Calculated properties

Task: estimate the HSE06 result for Sb$_{4}$Se$_{3}$SI$_{4}$ (space group Pm) (remark: doubtful: it includes the strain energy of another functional's geometry).
Answer: energy relative to the composition-weighted average of SbSeI and SbSI in their Pnma forms 1.719 meV/atom

Q: What does HSE06 give for Sb$_{4}$SeS$_{3}$I$_{4}$ (space group Pm) (remark: doubtful: it includes the strain energy of another functional's geometry)?
A: The energy relative to the composition-weighted average of SbSeI and SbSI in their Pnma forms is 1.682 meV/atom.